DFT results

compound & system & method & Ga-P Wiberg bond order (bond to the leaving group) & intrinsic atomic orbital partial charge on the central gallium atom [e] & leaving P atom charge (IAO) [e] \\
\hline
transition state 2 for oxidative attack of aqueous H2O2 on the Ga-P bond of the GaP model cluster Ga(OH)2(H2O)-PH2 & 3 further explicit waters, etchant at 1 mol/L, multistep oxidation; at this point: H transfer & ωB97M-V/SMD//B3LYP-D4 & 0.77 & 1.15 & 0.03 \\
second intermediate along the aqueous H2O2 oxidation pathway of the Ga-P bond in Ga(OH)2(H2O)-PH2, a model cluster for GaP & no further explicit waters, etchant at 1 mol/L, multistep oxidation; at this point: with the bond whole and a new group other than water on the metal & ωB97M-V/SMD//B3LYP-D4 & 0.63 & 1.21 & 0.30 \\